Hf5TaGe4 [P4/m], slab: large by RPBE (remark: +1.54 eV on another face) -> DFT-RPBE adsorption energy of atomic hydrogen minus that of OH 0.95 eV
Y2Cu2Pb [Cmmm] by RPBE (remark: +1.03 eV and +1.40 eV on other faces) -> DFT-RPBE adsorption energy of atomic hydrogen minus that of OH 1.07 eV
Cu3AsSeS3 [Cm] by RPBE (remark: −1.08 eV and −1.04 eV on other faces) -> DFT-RPBE adsorption energy of atomic hydrogen minus that of OH -1.29 eV